First-principles data

PET-OMAD-S (machine-learned potential) predicts that the Sc-Hf-Pt-Zn compound ScHfPtZn in P4mm has an E_form of -0.71 eV/atom.
PET-MAD-S 1.6 (machine-learned potential) predicts that ordered Cd0.5Mg0.5S0.25Se0.75 in Amm2 has a wavenumber of the lowest-lying optical phonon at the Brillouin zone centre (negative if imaginary) of 39.32 cm⁻¹.
r2SCAN meta-GGA predicts that In3Ga5P2As6 in R3m (+3.6% shear strain between [1-100] and [0001]) has a strain energy of 3.274 meV atom⁻¹ and a shear stress of 1.191 GPa.
r2SCAN meta-GGA gives silver cadmium indium selenide (AgCd2InSe4) in I-42m an E_form of -0.65 eV/atom.